Calculated properties

Ge2 N4 Si1 (I-42d, No. 122); HSE06@PBE; calculated band gap 4.1 eV